Compound & Space group & Functional & Formation energy from the elements [eV atom⁻¹] \\
\hline
MoTa2N5 & Pma2 & r2SCAN & -0.92 \\